Simulation summary

compound & symmetry & case & method & remark & electron affinity [eV] \\
\hline
chalcopyrite zinc tin nitride(110) surface & I$\bar{4}$2d & 8.4 Å film & r2SCAN+SOC & - & 4.91 \\
ordered MgSe$_{0.8}$Te$_{0.2}$(100) surface & I$\bar{4}$m2 & 6.4 Å film & DFT (r2SCAN) & - & 2.99 \\
LiNbO3-type magnesium titanate(11$\bar{2}$0) surface & - & 5.1 Å film & HISS & - & 2.53 \\
Rb$_4$BeP$_2$ & - & film with its surfaces parallel to the (11$\bar{2}$0) planes, about 9 Å thick (on the ordered crystal's own axes), with Cd for the outermost Be & HSEsol & - & 2.07 \\
Pt$_3$TeSe$_5$ & R3 & free-standing 2D crystal, 2 layers & r2SCAN+rVV10 & doubtful & 4.87 \\
ordered In$_{0.375}$Ga$_{0.625}$Se$_{0.5}$S$_{0.5}$ & Pm & free-standing 2D crystal, 2 layers & DFT (r2SCAN) & doubtful & 4.02 \\
Mg$_2$HfO$_4$(100) surface & C2/m & 10.6 Å film & DFT (LDA) & - & 2.52 \\
WVO$_4$(100) surface & P$\bar{4}$2$_1$m & 9.4 Å film & HISS & doubtful & 4.74 \\
Ba2TeH2 & I4/mmm & (101) surface, 12.4 Å film & hybrid DFT (HSE06) & - & 0.71 \\
MgSnN2 & - & (100) film, about 9 Å thick ({10-10} on the underlying hexagonal axes), with Pb for the outermost Sn & MGGAC & - & 4.73 \\
ordered AlAs$_{0.25}$Sb$_{0.75}$(11$\bar{2}$0) surface & P3m1 & 6.4 Å film & HSEsol & - & 4.37 \\
GaBNP & - & neutral vacant nitrogen site in a sheet, 32-atom cell & HISS & doubtful & 3.48 \\
Cd$_2$HgS$_3$(010) surface & Cmc2$_1$ & 3.6 Å film & DFT-PBEsol & - & 4.04 \\
K2NiF4-type Ba$_2$ZrO$_4$(100) surface & - & 4.2 Å film & r2SCAN+D3(BJ)-ATM & - & 0.72 \\
FeAlO4 & I41md & (110) surface, 8.7 Å film & HSEsol & not the ground state & 7.34 \\
ordered LiBr$_{0.5}$I$_{0.5}$(010) surface & Cm & 4.3 Å film & DFT (r2SCAN) & - & 1.69 \\